r2SCAN ΔSCF on HSE06 geometries run on HfO₂ on Si(001) with an interfacial SiO₂ layer, O atom (bonded to 3 Hf at 1.95 to 2.23 Å; 0.1 Å into the amorphous SiO2 from the SiO2/HfO2 interface nearest the channel's lower face) in a stack (remark: atoms' shifts narrowly missed their lab check; one small model of the interface) finished: O 1s core-level shift relative to the mean binding energy inside the amorphous SiO₂ on the channel's top face = -1.13 eV
transition-state theory on HSE06-D3(BJ)//r2SCAN+rVV10 run on amorphous SiO2 with 4.1 OH per nm², reaction O-H* + SiHCl3 → O-SiHCl2* + HCl, 1.45 nm² cell, gas at 10 Pa (remark: r2SCAN+rVV10 missed its lab check on sticking probabilities; one patch of a glass that a learned potential made; the reference surface relaxed to a lower form; the slab has a lower form) finished: log10 of the backward rate constant (s⁻¹) at 250 °C = 2.0, log10 of the reactive sticking coefficient at 250 °C = -7.6
PBE0-D3(BJ)/SMD//B3LYP-D4 run on Ge–Si hydrolysis (cluster: GeHF₂-SiH₃, model for: SiGe, reagent and solvent: water), neat H₂O, 3 added explicit H₂O, associative route other than the lowest-lying one located (remark: this method missed its lab check; rough, as a constrained structure stands in for a saddle; ωB97M-V's barriers for Ge and SiGe are far above those from measured etch rates) finished: Gibbs free energy barrier at 25 °C (largest rise from the reactants or any preceding minimum) = 166.6 kJ mol⁻¹
r2SCAN-D4/SMD//B3LYP-D4 run on wet-etch step in which H₃PO₄ in water breaks the Ga-N bond of the GaN cluster model Ga(OH)₂(H₂O)-NH₂, with 3 extra explicit water molecules and 1 M etchant, route where the new group first attaches to the metal (remark: this method missed its lab check; the metal has fewer neighbors than in many solids, so may react far more easily than its film; the metal may hold too few waters; ωB97M-V's barriers on metals are below measured ones) finished: Gibbs free energy barrier at 25 °C (largest rise from the reactants or any preceding minimum) = 51.8 kJ mol⁻¹, log10(k_Eyring/s⁻¹) per bond at 25 °C with 1 mol/L etchant = 3.7